{"formula": "clean (110) surface of tungsten", "case": "reaction Hf(NMe2)4 → Hf(NMe2)3* + NMe2* (Hf(NMe2)4 = tetrakis(dimethylamido)hafnium) at a full inhibitor layer of (diethylamino)trimethylsilane (bound by SiMe3(NEt2) → SiC7H18N* + ½ H2; 2.0 per nm²), supercell area of 1.48 nm²", "xc": "r²SCAN+rVV10", "remark": "not checked against measurements; an unconfirmed saddle; other bonds change too; the inhibitors move aside, over an unknown barrier", "transition-state energy relative to the separated reactants [eV]": 1.22, "surface reaction barrier starting from the adsorbed state [eV]": 2.06, "ΔE_TS = E_TS(with inhibitor) − E_TS(without inhibitor), best site on each surface [eV]": 4.80}
{"formula": "hydrogenated amorphous silicon carbonitride (SiCN:H) with 39% H (modelled as Si36N22C28H54)", "case": "reaction Si-C + HBr → Si-Br + H-C of one molecule with one Si-C bond, at one 1.87 Å bond picked for a low product, with the attacked Si bonded to 1 H, 1 N and 2 C, and the leaving C to 4 Si at angles of 104°, 108° and 129° to the bond", "xc": "rev-vdW-DF2 on r²SCAN+rVV10 geometries", "remark": "barely checked against measurements; the glass is a bond-switching model; probably about 0.2 eV too low, to judge by coupled cluster on molecules; the highest of 2 saddles", "ΔE‡ (relative to the separated gas molecule and glass) [eV]": 0.91, "activation barrier ΔE‡ referenced to the molecule's most stable precursor state at the bond [eV]": 1.35}
{"formula": "a-HfO2 with an OH site density of 6.7 sites/nm²", "case": "reaction O-H* + Hf(OtBu)4 → O-Hf(OtBu)3* + tBuOH (Hf(OtBu)4 = tetrakis(tert-butoxo)hafnium) at a full inhibitor layer of trimethoxy(propyl)silane (bound by Si(nPr)(OMe)3 + H* → SiC5H13O2* + CH4O; 2.5 per nm²), less one molecule per cell,, supercell area of 1.19 nm²", "xc": "r²SCAN+rVV10", "remark": "not checked against measurements; from a constrained structure, not a true saddle; one patch of a glass that a learned potential made; the top may be a constrained point on the way into the layer", "transition-state energy relative to the separated reactants [eV]": -0.01, "ΔE_TS = E_TS(with inhibitor) − E_TS(without inhibitor), best site on each surface [eV]": 2.07}
{"formula": "clean (111) surface of copper", "case": "reaction [C5H4N]* + Ru(EtCp)2 → EtCp* + [C5H4N]Ru(EtCp)* (Ru(EtCp)2 = bis(ethylcyclopentadienyl)ruthenium) at a full inhibitor layer of pyridine (bound by pyridine → C5H4N* + ½ H2; 4.7 per nm²), supercell area of 1.48 nm²", "xc": "optB88-vdW//r²SCAN+rVV10", "remark": "not checked against measurements; from a constrained structure, not a true saddle", "transition-state energy relative to the separated reactants [eV]": 5.44, "surface reaction barrier starting from the adsorbed state [eV]": 6.19}
{"formula": "a-Al2O3 with an OH site density of 7.2 sites/nm²", "case": "reaction O-H* + MoO2Cl2 → O-MoO2Cl* + HCl at a full inhibitor layer of CF3C2H4SH (bound by CF3C2H4SH + OH* → C3H4SF3* + H2O; 2.7 per nm²), less one molecule per cell,, supercell area of 1.11 nm²", "xc": "HSE06-D3(BJ)//r²SCAN+rVV10", "remark": "not checked against measurements; from a constrained structure, not a true saddle; one patch of a glass that a learned potential made; the slab has a lower form", "transition-state energy relative to the separated reactants [eV]": -0.12, "surface reaction barrier starting from the adsorbed state [eV]": 1.44}
{"formula": "porous methylated silica glass (SiCOH) containing two CH3 groups per three Si (modeled by Si27C18O45H54)", "case": "reaction Si-CH3 + HCl → Si-Cl + CH4 of one molecule with one Si-CH3 bond, at one 1.84 Å bond picked for a low transition state, with the attacked Si bonded to O at 1.61, O at 1.63, O at 1.63 and C at 1.84 Å, and the leaving C to 3 H and 1 Si at angles of 111°, 111° and 112° to the bond", "xc": "PBE0-D3(BJ) on r²SCAN+rVV10 geometries", "remark": "barely checked against measurements; the glass is a bond-switching model; probably about 0.2 eV too low, to judge by coupled cluster on molecules", "ΔE‡ (relative to the separated gas molecule and glass) [eV]": 1.50, "activation barrier ΔE‡ referenced to the molecule's most stable precursor state at the bond [eV]": 1.93}
{"formula": "a-SiO2 with an OH site density of 4.1 sites/nm²", "case": "reaction [C7H18NO2Si]* + Ru(tmm)(CO)3 → [C7H18NO2Si]Ru(tmm)(CO)2* + CO (Ru(tmm)(CO)3 = tricarbonyl(trimethylenemethane)ruthenium) at a full inhibitor layer of (3-aminopropyl)triethoxysilane (bound by APTES + H* → SiC7H18NO2* + C2H6O; 1.4 per nm²), supercell area of 1.45 nm²", "xc": "ωB97M-V//r²SCAN+rVV10", "remark": "not checked against measurements; an unconfirmed saddle; one patch of a glass that a learned potential made; other bonds change too; the slab has a lower form", "transition-state energy relative to the separated reactants [eV]": 1.05, "surface reaction barrier starting from the adsorbed state [eV]": 1.72}
{"formula": "glassy Ta2O5", "case": "reaction Ta-O + H2 → Ta-H + H-O of one molecule with one Ta-O bond, minimum encountered when sampling such bonds", "xc": "r²SCAN on r²SCAN+rVV10 geometries", "remark": "barely checked against measurements; a learned potential made the glass; probably about 0.2 eV too low, to judge by coupled cluster on molecules; the search is unsure in glasses with a metal; reducing the cations instead may be far more favourable; the attacked bond doesn't fully break", "ΔE‡ (relative to the separated gas molecule and glass) [eV]": 0.79}